Computed values

Compound & Symmetry & Functional & Result \\
\hline
hexagonal NdCdGa & #189 & r²SCAN & worst-axis ρ$_{0λ}$ 173 ×10⁻¹⁶ Ω m² \\
monoclinic MnIrTe$_{4}$ & #10 & r2SCAN+rVV10 & worst-axis ρ$_{0λ}$ 54.2 ×10⁻¹⁶ Ω m² \\
B$_2$Fe$_2$Ho & I4/mmm & r²SCAN & worst-axis ρ$_{0λ}$ 19.7 ×10⁻¹⁶ Ω m²; transport spin polarization 71 % \\
orthorhombic TaNb$_{5}$Mo$_{6}$ & #71 & r²SCAN & worst-axis ρ$_{0λ}$ 8.06 ×10⁻¹⁶ Ω m² \\
monoclinic Ti$_{4}$Co$_{2}$Ni$_{3}$ & #12 & r²SCAN & worst-axis ρ$_{0λ}$ 19.9 ×10⁻¹⁶ Ω m²; transport spin polarization -2 % \\
tetragonal vanadium beryllide & #139 & r²SCAN & worst-axis ρ$_{0λ}$ 28.0 ×10⁻¹⁶ Ω m² \\
tetragonal SrNiRhSn$_{2}$ & #129 & r²SCAN & worst-axis ρ$_{0λ}$ 28.5 ×10⁻¹⁶ Ω m² \\
FeCuSb & P4/nmm & r²SCAN & worst-axis ρ$_{0λ}$ 26.0 ×10⁻¹⁶ Ω m²; transport spin polarization 63 % \\